1. Ba4Mo2O3S5 (C2/m, No. 12): r2SCAN electronic density of states near the Fermi level (within about 0.4 eV) 0.437 states/eV per atom
2. A15 SiW3: PBEsol formation enthalpy -0.1 eV per atom
3. lanthanum palladium antimonide LaPd2Sb2 (P4/nmm, No. 129): r2SCAN lattice parameter a 4.696 Å, unit-cell parameter c 10.42 Å, density 8.606 g/cm3, average distance from each atom to its closest neighbor 2.804 Å, shortest interatomic distance d_min 2.605 Å [experiment: a = 4.568, c = 10.266 Å (CaBe2Ge2 type, polycrystal, x-ray diffraction)]
4. silver cadmium oxide Ag2CdO4 (I4_1/a, No. 88): PBEsol mean atomic volume 12 Å3/atom
5. rock-salt ScS (Fm-3m), Ta substituting for Sc, 1 in 16: PBEsol substitution energy 3.4 eV
6. F2O6P2Te (P-3, No. 147): SevenNet-l3i5+D3(BJ) (machine-learned potential) formation enthalpy -2.0 eV per atom
7. Au7Ag5 intermetallic (C2/m, No. 12), (010) slab, 4.3 Å film: EAM (force field) γ_surf 1.2 J/m²
8. cobalt platinum selenide CoPt3Se8 (R-3m, No. 166), 2D form, 2 layers: SG4 work function Φ 5.3 eV
9. CsTlTeSe2 (C2/m): r2SCAN+rVV10 calculated E_gap 0.0 eV
10. Hf3RuCu2 intermetallic (P4/mmm, No. 123), (101) slab, 9.1 Å film: optB88-vdW work function Φ 3.7 eV
11. rutile chromium(IV) oxide (P4_2/mnm, No. 136), (100) slab, 11.0 Å film: PBEsol net magnetization 0.7 μB per atom
12. ordered Mg0.2Hg0.8S0.2Te0.8 (Imm2, No. 44), neutral antisite S on the Te sublattice (site 1 of 4), 50-atom cell, from the pure elements: PBEsol energy of formation 0.0 eV
13. NiCu5 intermetallic (C2/m, No. 12), (100) slab, 3.8 Å film: LDA electronic density of states near the Fermi level (within about 0.2 eV) 0.503 states/eV per atom
14. Ta2NbMoSe8 (P-6m2): SG4 electronic density of states near the Fermi level (within about 0.4 eV) 0.539 states/eV per atom
15. Ti4SnTe8 (F-43m): PBEsol (remark: without LO-TO splitting) highest phonon wavenumber at q = 0 (without LO–TO splitting) 267 1/cm
16. MoSi2C3 (P63mc), N substituting for C (next to 3 Mo and 1 Si), 1 in 24: PBEsol+DMFT highest long-lived on-site d-electron moment in the paramagnetic (PM) phase 0.188 Bohr magnetons, maximum instantaneous local moment of a d shell 1.772 Bohr magnetons